DFT results

monoclinic Br4INa in C2/c; r²SCAN+rVV10; electron mass 10° off the a-axis 1.3 m_0; conduction-band effective mass along b 1.6 m_0; electron effective mass at 10° from the normal to the ab plane 25 m_0
monoclinic Cl8HgK2Re in P2/m; r²SCAN+rVV10; Re spin moment magnitude (with SOC) 1.75 μB
monoclinic BaSe4SiSr in P21/m; r²SCAN+rVV10; 5p orbital population per Ba atom (occupied states) 6.0; centroid of the occupied Ba 5p PDOS (E_VBM = 0) -12.65 eV; 3p orbital population per Si atom (occupied states) 2.3; 4p orbital population per Se atom (occupied states) 5.0; centroid of the occupied Se 4p PDOS (E_VBM = 0) -1.87 eV
rhombohedral zinc monoselenide in R3m; r2SCAN; incompressibility 65 GPa; vs experiment: ZnSe (F-43m): bulk modulus 59 GPa (polycrystal, 298 K)
tetragonal InIr5Nb4 in P4/mmm; r2SCAN; Fermi-level density of states g(EF) in the presence of SOC 0.71 per eV per atom
monoclinic IrNb in P21/m; r2SCAN; shortest Nb–Ir distance 2.62 Å
tetragonal Br5ClCs2Np in I4mm; r²SCAN+U; mean Cs Bader volume 40.7 Å³; mean Np Bader volume 19.1 Å³; mean Br Bader volume 41.1 Å³; mean Cl Bader volume 36.4 Å³
tetragonal Al2EuTe4 in P4/nbm; r²SCAN+rVV10; calculated band gap 0.32 eV